| Formula | System | Functional | Remark | Result |
|---|---|---|---|---|
| AlF3 adsorbate on the Al/Co-terminated CoAl(110) facet | - | optB88-vdW//rev-vdW-DF2 | the same calculation in rev-vdW-DF2 missed its lab check on binding energies | ΔG_ads (harmonic approximation, 200 °C, 10 Pa) -0.65 eV; ΔG_ads (harmonic approximation, 300 °C, 10 Pa) -0.40 eV; ΔG_ads (harmonic approximation, 400 °C, 10 Pa) -0.15 eV |
| β-Si3N4(0001) with 6.0 OH and 6.0 NH per nm² | reaction O-[C3H9Si]* + HfCl4 → O-HfCl3* + [C3H9Si]Cl at a full inhibitor layer of (dimethylamino)trimethylsilane (bound by SiMe3(NMe2) + H* → SiC3H9* + C2H7N; 2.0 per nm²), less one molecule per cell,, 1.50 nm² cell, gas at 10 Pa | transition-state theory on r2SCAN+rVV10 | not checked against measurements; the slab has a lower form; with estimated vibrations | log₁₀ of the net reaction rate per surface site (s⁻¹) at 150 °C, side reactions ignored -27.6; log₁₀ of the net reaction rate per surface site (s⁻¹) at 250 °C, side reactions ignored -19.8; log₁₀ of the net reaction rate per surface site (s⁻¹) at 350 °C, side reactions ignored -14.6 |
| wurtzite aluminum nitride | vacancy–H complex (V(N)–H(i)), charge 0, atom: N with 4 Al at 1.86 to 1.90 Å, 2.3 Å from the defect | r2SCAN ΔSCF | such values missed their lab check | N 1s binding energy shift with respect to the pristine bulk -0.26 eV; initial-state term of ΔE_B(N 1s) (defective minus perfect crystal) -0.22 eV; final-state contribution to the N 1s core-level shift relative to the perfect crystal -0.04 eV |
| amorphous InGaZnO4 | O atom (bonded to 2 Ga and 1 Zn; 3.83 Å from the defect) at an O vacancy holding one H (charge -1; as H on metal; the missing O was bonded to 2 Ga and 1 Zn; nearest metals Ga at 1.6 Å, Zn at 1.6 Å, Ga at 1.9 Å, Zn at 3.6 Å and Ga at 3.8 Å) | HSE06 on r2SCAN geometries | such values missed their lab check; a learned potential made the glass; metals trap two of the electrons, and in HSE06 such forms are almost never as stable as charge +1; includes a lasting rearrangement of the glass | ¹⁷O C_Q 4.76 MHz |
| [Zn(C6H5O3)(H2O)4]⁺(aq) | octahedral, singlet, ligand bound by 1 carbonyl O and 1 phenolic O; ligand, in any protonation state: maltolate | ωB97M-V/SMD//B3LYP-D4 with 12 explicit outer waters | a structure keeps a stray imaginary mode | intrinsic atomic orbital charge summed over the explicit outer waters 0.13 e |
| Si2Cl6* → 2 SiCl3* on Si-terminated NiSi2(111) | - | RPBE//rev-vdW-DF2 | a lower path, on which other bonds change too, may exist; only an estimate, as no saddle converged; the reactant is unbound in this method, so this means little | activation energy from the adsorbed reactant 1.57 eV |
| substitutional CH3 on the N site in a freestanding h-BN monolayer | - | r2SCAN+rVV10 | the carrier is lower when delocalised; the same atoms are lower as another defect; one charge is never the lowest in HSE06 (negative U); the conduction band edge is a weakly bound state; such values missed their lab check | donor ionization energy (+1/0) 6.31 eV |
| bare W(110) | tetrakis(ethylmethylamido)hafnium adsorbed on a full inhibitor layer of bis(dimethylamino)dimethylsilane (bound by SiMe2(NMe2)2 → SiC4H12N* + C2H6N*; 1.3 per nm²), 1.48 nm² cell | transition-state theory on optB88-vdW//r2SCAN+rVV10 | not checked against measurements; with estimated vibrations | log10[k_des,mol (s⁻¹)] at 150 °C 9.0; log10[k_des,mol (s⁻¹)] at 250 °C 11.2; log10[k_des,mol (s⁻¹)] at 350 °C 12.7 |